Calculated properties

rev-vdW-DF2//r2SCAN+rVV10 run on bare W(110), reaction MoOCl4 → MoOCl3* + Cl* at a full inhibitor layer of butanal (bound by butanal → C4H7O* + ½ H2; 4.0 per nm²), less one molecule per cell,, 1.48 nm² cell (remark: not checked against measurements; from a constrained structure, not a true saddle; the inhibitors move aside, over an unknown barrier) finished: transition-state energy (relative to the separated reactants) = -2.97 eV, activation barrier (from the adsorbed state) = 0.26 eV
r2SCAN on r2SCAN+rVV10 geometries run on fluorinated silicate glass (SiOF) containing 7 at.% F (Si36F8O68 cell), reaction Si-O + H2O → Si-OH + H-O of one molecule with one Si-O bond, mean over 3 typical bonds (remark: barely checked against measurements; the glass is a bond-switching model; probably about 0.2 eV too low, to judge by coupled cluster on molecules) finished: transition-state energy (relative to the free gas and the empty glass) = 1.49 eV, activation barrier (from the molecule's lowest state beside the bond) = 1.54 eV
HSE06-D3(BJ)//r2SCAN+rVV10 run on amorphous Al2O3 with 7.2 OH per nm², reaction [C2H5S]* + MoO2Cl2 → Cl* + [C2H5S]MoO2Cl at a full inhibitor layer of ethanethiol (bound by EtSH + OH* → C2H5S* + H2O; 4.5 per nm²), less one molecule per cell,, 1.11 nm² cell (remark: not checked against measurements; one patch of a glass that a learned potential made; the slab has a lower form) finished: transition-state energy (relative to the separated reactants) = -0.70 eV, activation barrier (from the adsorbed state) = 0.59 eV, reaction energy (from the separated reactants to the adsorbed products) = -1.29 eV, reaction energy (from the separated reactants to the separated products) = -0.29 eV
optB88-vdW//r2SCAN+rVV10 run on amorphous SiO2 surface bearing 4.1 OH groups per nm², reaction [C2H3O2]* + MoO2Cl2 → Cl* + [C2H3O2]MoO2Cl at a full inhibitor layer of acetic acid (bound by AcOH + OH* → C2H3O2* + H2O; 3.4 per nm²), less one molecule per cell,, 1.45 nm² cell (remark: not checked against measurements; one patch of a glass that a learned potential made; the slab has a lower form) finished: transition-state energy (relative to the separated reactants) = 0.59 eV, activation barrier (from the adsorbed state) = 1.43 eV, reaction energy (from the separated reactants to the adsorbed products) = -0.75 eV, reaction energy (from the separated reactants to the separated products) = 0.38 eV
PBE0-D3(BJ) on r2SCAN+rVV10 geometries run on HfO2 with an amorphous structure, reaction Hf-O + H2 → Hf-H + H-O of one molecule with one Hf-O bond, at one 2 Å bond picked as typical, with the attacked Hf bonded to 5 O, and the leaving O to 4 Hf at angles of 102°, 108° and 123° to the bond (remark: barely checked against measurements; a learned potential made the glass; other bonds change too; probably about 0.2 eV too low, to judge by coupled cluster on molecules; the search is unsure in glasses with a metal; the attacked bond doesn't fully break; a higher saddle may lie on the way) finished: transition-state energy (relative to the free gas and the empty glass) = 1.77 eV
r2SCAN+rVV10 run on amorphous Si3N4 with 4.3×10¹⁴ cm⁻² NH2 and 4.3×10¹⁴ cm⁻² NH, reaction [C2H3O2]* + Hf(MeCp)2Me(OMe) → Me* + [C2H3O2]Hf(MeCp)2(OMe) (Hf(MeCp)2Me(OMe) = methoxo(methyl)bis(methylcyclopentadienyl)hafnium) at a full inhibitor layer of acetic acid (bound by AcOH + NH2* → C2H3O2* + NH3; 4.3 per nm²), less one molecule per cell,, 1.16 nm² cell (remark: not checked against measurements; an unconfirmed saddle; its edge-sharing tetrahedra may be unusually reactive; one patch of a glass that a learned potential made; the slab has a lower form) finished: transition-state energy (relative to the separated reactants) = 1.18 eV, activation barrier (from the adsorbed state) = 2.25 eV
rev-vdW-DF2 on r2SCAN+rVV10 geometries run on Si32C16O48H32 model of organosilicate glass (SiCOH) in which one bridge in four is CH2, reaction Si-C + H2 → Si-H + H-C of one molecule with one Si-C bond, lowest found in a search over such bonds (remark: barely checked against measurements; the glass is a bond-switching model; probably about 0.2 eV too low, to judge by coupled cluster on molecules) finished: transition-state energy (relative to the free gas and the empty glass) = 2.60 eV
r2SCAN+rVV10 run on Ru(0001) surface with a full monolayer of hydrogen adsorbed at fcc sites, reaction HfCp(NMe2)3 → Hf(NMe2)3* + C5H5* (HfCp(NMe2)3 = (cyclopentadienyl)tris(dimethylamido)hafnium), 1.01 nm² cell (remark: this method missed its lab check on barriers; crowded by its periodic images) finished: transition-state energy (relative to the separated reactants) = 0.85 eV
r2SCAN+rVV10 run on TiN(100) (clean surface), reaction [CH3S]* + Ru(tmm)(CO)3 → [CH3S]Ru(tmm)(CO)2* + CO (Ru(tmm)(CO)3 = tricarbonyl(trimethylenemethane)ruthenium) at a full inhibitor layer of methanethiol (bound by MeSH → CH3S* + ½ H2; 6.2 per nm²), 1.78 nm² cell (remark: not checked against measurements; an unconfirmed saddle) finished: transition-state energy (relative to the separated reactants) = 1.47 eV, activation barrier (from the adsorbed state) = 1.94 eV
rev-vdW-DF2//r2SCAN+rVV10 run on bare Cu(111) slab, reaction [C6H6N]* + SiH2I2 → I* + [C6H6N]SiH2I at a full inhibitor layer of aniline (bound by aniline → C6H6N* + ½ H2; 5.4 per nm²), 1.48 nm² cell (remark: not checked against measurements; a lower path may exist; from a constrained structure, not a true saddle) finished: transition-state energy (relative to the separated reactants) = 4.42 eV, activation barrier (from the adsorbed state) = 4.72 eV
HSE06-D3(BJ)//r2SCAN+rVV10 run on hydroxylated monoclinic ZrO2 (-111) surface with a bridging OH density of 4.5 nm⁻², reaction O-H* + HfCpCl3 → O-HfCl3* + CpH (HfCpCl3 = trichloro(cyclopentadienyl)hafnium), 1.33 nm² cell (remark: r2SCAN+rVV10 missed its lab check on barriers; a higher saddle may lie on the way) finished: transition-state energy (relative to the separated reactants) = -2.18 eV
HSE06-D3(BJ)//r2SCAN+rVV10 run on amorphous MoO3 with 4.1 OH/nm² (model of the native oxide on Mo), reaction Hf(NMe2)4 → Hf(NMe2)3* + NMe2* (Hf(NMe2)4 = tetrakis(dimethylamido)hafnium) at a full inhibitor layer of aniline (bound by aniline + OH* → C6H6N* + H2O; 2.7 per nm²), 1.46 nm² cell (remark: not checked against measurements; a structure isn't fully relaxed; from a constrained structure, not a true saddle; one patch of a glass that a learned potential made) finished: transition-state energy (relative to the separated reactants) = -1.51 eV, activation barrier (from the adsorbed state) = 0.46 eV, shift of the transition-state energy by the inhibitor (inhibited less uninhibited surface, each at its best site) = -0.70 eV
PBE0-D3(BJ) on r2SCAN+rVV10 geometries run on P-doped amorphous SiO2 (PSG) with eight Si atoms for every P atom (simulation cell Si32P4O74), reaction Si-O + H2 → Si-H + H-O of one molecule with one Si-O bond, lowest found in a search over such bonds (remark: barely checked against measurements; the glass is a bond-switching model; probably about 0.2 eV too low, to judge by coupled cluster on molecules) finished: transition-state energy (relative to the free gas and the empty glass) = 1.98 eV
HSE06-D3(BJ)//r2SCAN+rVV10 run on amorphous TiO2 with 4.1 OH per nm², reaction [C4H9S]* + MoCl5 → Cl* + [C4H9S]MoCl4 at a full inhibitor layer of butanethiol (bound by BuSH + OH* → C4H9S* + H2O; 2.7 per nm²), less one molecule per cell,, 1.46 nm² cell (remark: not checked against measurements; from a constrained structure, not a true saddle; one patch of a glass that a learned potential made; the products lie above the transition state) finished: transition-state energy (relative to the separated reactants) = -1.57 eV
HSE06-D3(BJ)//r2SCAN+rVV10 run on amorphous InGaZnO4 surface bearing 6.9 OH groups per nm², reaction O-H* + Hf(NMe2)4 → O-Hf(NMe2)3* + HNMe2 (Hf(NMe2)4 = tetrakis(dimethylamido)hafnium) at a full inhibitor layer of aniline (bound by aniline + OH* → C6H6N* + H2O; 4.3 per nm²), less one molecule per cell,, 1.16 nm² cell (remark: not checked against measurements; one patch of a glass that a learned potential made; the slab has a lower form) finished: transition-state energy (relative to the separated reactants) = 0.15 eV, activation barrier (from the adsorbed state) = 1.13 eV, shift of the transition-state energy by the inhibitor (inhibited less uninhibited surface, each at its best site) = 2.12 eV, reaction energy (from the separated reactants to the adsorbed products) = -0.56 eV, reaction energy (from the separated reactants to the separated products) = -0.76 eV
PBE0-D3(BJ) on r2SCAN+rVV10 geometries run on borophosphosilicate glass with three B and two P to 14 Si (modelled as Si28B6P4O75), reaction Si-O + HF → Si-F + H-O of one molecule with one Si-O bond, at one 1.6 Å bond picked for a low transition state, with the attacked Si bonded to 4 O, and the leaving O to 2 Si at an angle of 138° to the bond (remark: barely checked against measurements; the glass is a bond-switching model; probably about 0.2 eV too low, to judge by coupled cluster on molecules; the highest of 2 saddles) finished: transition-state energy (relative to the free gas and the empty glass) = 0.65 eV, activation barrier (from the molecule's lowest state beside the bond) = 0.91 eV
optB88-vdW//r2SCAN+rVV10 run on bare Mo(110) slab, reaction [C4H10N]* + MoCl5 → Cl* + [C4H10N]MoCl4* at a full inhibitor layer of butylamine (bound by BuNH2 → C4H10N* + ½ H2; 5.9 per nm²), less one molecule per cell,, 1.54 nm² cell (remark: not checked against measurements; the top may be a constrained point on the way into the layer) finished: transition-state energy (relative to the separated reactants) = -1.25 eV